DFT results

the transition state for conversion of GeH2I2 and HI into GeHI3 and H2 by homogeneous vapor-phase protonolysis (reaction path with 2S+1 = 1) was studied in ωB97X-D3(BJ), where its imag. freq. (abs. value) equals 902 cm⁻¹, its r_Ge–H (extra reactant–reactant bond) equals 1.92 Å, its Mayer bond index of the additional Ge–H bond joining the two reactants equals 0.20 and its total Hirshfeld charge of the reactant 1 fragment equals 0.24 e. Within ωB97X-D3(BJ), the transition state of the gas-phase ligand exchange Hf(CH3O)4 + SiH3N(CH3)2 → Hf(N(CH3)2)(CH3O)3 + SiH3OCH3 (singlet path) is found to have an imag. freq. (abs. value) of 45 cm⁻¹ and a total Hirshfeld charge of the reactant 1 fragment of 0.03 e. the transition state of the gas-phase protolysis W(NH2)3Br2 + NH3 → W(NH2)4Br + HBr (doublet path) was studied in ωB97X-D3(BJ), where its imag. freq. (abs. value) equals 192 cm⁻¹, its total Hirshfeld charge of the reactant 1 fragment equals -0.07 e and its net spin population on the first reactant fragment equals 0.98. Within ωB97X-D3(BJ), the transition state of the gas-phase reaction Ru(C2H5)Cp(CO)2 + C6H5OH → Ru(OC6H5)Cp(CO)2 + C2H6 (singlet path, step 1 of 2; second reactant: a molecular model of a phenolic hydroxyl; surface modeled: an oxidised carbon mask, or a resist) is found to have an imag. freq. (abs. value) of 949 cm⁻¹, a r_Ru–H (extra reactant–reactant bond) of 1.97 Å, a Mayer bond index of the additional Ru–H bond joining the two reactants of 0.16 and a total Hirshfeld charge of the reactant 1 fragment of 0.43 e. the transition state for conversion of BCl3 and CH3C(O)OH into BCl2OC(CH3)(O) and HCl by homogeneous vapor-phase protonolysis (reaction path with 2S+1 = 1) was studied in ωB97X-D3(BJ), where its imag. freq. (abs. value) equals 330 cm⁻¹ and its total Hirshfeld charge of the reactant 1 fragment equals -0.13 e. Within ωB97X-D3(BJ), the gas-phase transition structure for abstraction by Cl from Ta(CH3)3Cl2, forming Ta(CH2)(CH3)2Cl2 and HCl (along the doublet reaction coordinate) is found to have an imag. freq. (abs. value) of 699 cm⁻¹, a r_Ta–Cl (extra reactant–reactant bond) of 3.17 Å, a Mayer bond index of the additional Ta–Cl bond joining the two reactants of 0.24, a total Hirshfeld charge of the reactant 1 fragment of 0.14 e and a net spin population on the first reactant fragment of 0.67. the transition state for conversion of Pt(CH3)2(CO)2 and CH3OH into Pt(CH3O)(CH3)(CO)2 and CH4 by homogeneous vapor-phase protonolysis (reaction path with 2S+1 = 1) was studied in ωB97X-D3(BJ), where its imag. freq. (abs. value) equals 1433 cm⁻¹ and its total Hirshfeld charge of the reactant 1 fragment equals 0.20 e. the transition state of the gas-phase oxidative addition Ir(hfac)(CO)2 + N2H4 → Ir(hfac)(NH2)2(CO)2 (singlet path; hfac: hexafluoroacetylacetonate) was studied in ωB97X-D3(BJ) (remark: spin-contaminated), where its imag. freq. (abs. value) equals 707 cm⁻¹, its total Hirshfeld charge of the reactant 1 fragment equals -0.13 e and its absolute net spin density on the first-reactant fragment equals 0.38.